First-principles data

When Tl2SeOF4 [Cmcm, #63] is calculated with r2SCAN+rVV10 shifted to the HSE06 gap, the static refractive index n(0) is 1.92, the optical dielectric constant is 3.67, the RI at 589 nm is 1.96, the double refraction at long wavelengths is 0.103, the refractive-index anisotropy at 589 nm is 0.120 and the Abbe value is 26.

When Rb2AgAsS4 [Fddd, #70] is calculated with r2SCAN+rVV10 shifted to the HSE06 gap, the static refractive index n(0) is 2.03, the optical dielectric constant is 4.11, the RI at 589 nm is 2.11, the double refraction at long wavelengths is 0.119, the refractive-index anisotropy at 589 nm is 0.135 and the Abbe value is 16.

We ran r2SCAN shifted to the HSE06 gap on Mg2(SeO3)F2 [Pnma] and found that its static refractive index n(0) is 1.66, its optical dielectric constant is 2.77, its RI at 589 nm is 1.68, its double refraction at long wavelengths is 0.096, its refractive-index anisotropy at 589 nm is 0.102 and its Abbe value is 52.

When Rb3BiPu2O9 [P3m1, #156] is calculated with r2SCAN shifted to the HSE06 gap, the static refractive index n(0) is 2.39, the optical dielectric constant is 5.72, the RI at 589 nm is 2.65, the double refraction at long wavelengths is 0.004, the refractive-index anisotropy at 589 nm is 0.019 and the direct absorption edge (α = 1 μm⁻¹) is 2.36 eV.

We ran r2SCAN+rVV10 shifted to the HSE06 gap on BiGaAl2S6 [C2/c, #15] and found that its static refractive index n(0) is 2.42, its optical dielectric constant is 5.86, its RI at 589 nm is 2.58, its double refraction at long wavelengths is 0.146, its refractive-index anisotropy at 589 nm is 0.184 and its Abbe value is 12.

When MnRh5Se8 [F-43m, #216] is calculated with r2SCAN shifted to the HSE06 gap, the static refractive index n(0) is 5.17, the optical dielectric constant is 26.7, the RI at 589 nm is 3.74, the direct absorption edge (α = 1 μm⁻¹) is 0.86 eV, the computed energy difference ΔE (absorption onset minus band gap) is 0.23 eV and the direct absorption edge (α = 10 μm⁻¹) is 0.96 eV.

We ran r2SCAN shifted to the HSE06 gap on KBeScSe3 [Cmcm, #63] and found that its static refractive index n(0) is 2.34, its optical dielectric constant is 5.49, its RI at 589 nm is 2.52, its double refraction at long wavelengths is 0.192, its refractive-index anisotropy at 589 nm is 0.318 and its direct absorption edge (α = 1 μm⁻¹) is 2.61 eV.

When LaTeO4F [C2/m, #12] is calculated with r2SCAN shifted to the HSE06 gap, the static refractive index n(0) is 1.70, the optical dielectric constant is 2.90, the RI at 589 nm is 1.73, the double refraction at long wavelengths is 0.073, the refractive-index anisotropy at 589 nm is 0.079 and the Abbe value is 37.